C4 Mo1 W3 (No. 187) by PBEsol → magnetic moment per atom 0.0 Bohr magnetons per atom
Ga2Al2SiSb2Te (C2) by r²SCAN+rVV10 → magnetic moment per atom 0.0 Bohr magnetons per atom
B26 Li2 Sr3 (No. 65) by r2SCAN → magnetic moment per atom 0.0 Bohr magnetons per atom
Al2 Li1 Ru1 (No. 225) by PBEsol → magnetic moment per atom 0.0 Bohr magnetons per atom
Li1 Ni3 O4 (No. 221) by r2SCAN → magnetic moment per atom 0.0 Bohr magnetons per atom
WC-type VN by LDA → magnetic moment per atom 0.0 Bohr magnetons per atom
B3 Ir3 Ru2 (No. 187) by r2SCAN → magnetic moment per atom 0.1 Bohr magnetons per atom
Bi3 Pd1 Se8 Y12 (No. 12) by r²SCAN+rVV10 → magnetic moment per atom 0.0 Bohr magnetons per atom
As6 Au1 Ir6 Mg4 (No. 229) by r2SCAN → magnetic moment per atom 0.0 Bohr magnetons per atom
Ni1 O24 Ti11 (No. 65) by r²SCAN+U → magnetic moment per atom 0.0 Bohr magnetons per atom
Al7 Ga1 N8 (No. 8) by HSE06 → magnetic moment per atom 0.0 Bohr magnetons per atom
La2Sn3N6 (C2/m) by r2SCAN → magnetic moment per atom 0.0 Bohr magnetons per atom
Ge1 N3 Sc3 (No. 11) by r2SCAN → magnetic moment per atom 0.0 Bohr magnetons per atom
N8 Sc5 W1 Zr2 (No. 12) by PBEsol → magnetic moment per atom 0.0 Bohr magnetons per atom
Ca16Si3BiSbTe7 (P1) by r2SCAN → magnetic moment per atom 0.0 Bohr magnetons per atom
Al1 K1 La2 O10 Ta2 (No. 15) by r2SCAN → magnetic moment per atom 0.0 Bohr magnetons per atom
Al4 C4 Zr1 (No. 164) by HSEsol → magnetic moment per atom 0.0 Bohr magnetons per atom
HfAl4C4 (P63mc) by r2SCAN → magnetic moment per atom 0.0 Bohr magnetons per atom
As2 Ba3 Hg1 K2 S2 (No. 164) by r2SCAN → magnetic moment per atom 0.0 Bohr magnetons per atom
Cu1 O6 V2 (No. 15) by HSE06 (remark: the magnetic order is undecided) → magnetic moment per atom 0.0 Bohr magnetons per atom
Ag1 Cr1 P2 S6 (No. 13) by r²SCAN+rVV10 → magnetic moment per atom 0.0 Bohr magnetons per atom
Ba2 Cs1 Ir2 Si7 (No. 63) by PBEsol → magnetic moment per atom 0.0 Bohr magnetons per atom
Ac2 N1 Te1 (No. 129) by r2SCAN → magnetic moment per atom 0.0 Bohr magnetons per atom
Se2 Tl1 Y1 (No. 166) by r2SCAN → magnetic moment per atom 0.0 Bohr magnetons per atom
Hf6Zr7AsN12 (P-6m2) by PBEsol → magnetic moment per atom 0.0 Bohr magnetons per atom
Ag2 Bi1 O4 (No. 15) by r2SCAN → magnetic moment per atom 0.0 Bohr magnetons per atom
Cs1 In14 Ni12 Rb1 (No. 164) by r²SCAN+rVV10 → magnetic moment per atom 0.0 Bohr magnetons per atom
Al2 Bi1 Te4 (No. 126) by r²SCAN+rVV10 → magnetic moment per atom 0.0 Bohr magnetons per atom
KSr3Ir6O19 (R3) by r2SCAN → magnetic moment per atom 0.0 Bohr magnetons per atom
Li2IrGa6As7 (C2) by r²SCAN+rVV10 → magnetic moment per atom 0.0 Bohr magnetons per atom
Al1 Hf3 Li1 Ni1 Pd2 Sn2 (No. 44) by r²SCANh → magnetic moment per atom 0.0 Bohr magnetons per atom
Hf4N (P-3m1) by r2SCAN → magnetic moment per atom 0.0 Bohr magnetons per atom